r²SCAN gives trigonal Ba12Hf6Zr5TiO36 (P-3m1) a modulus of elasticity in shear of 106 GPa and a Young's modulus of 262 GPa.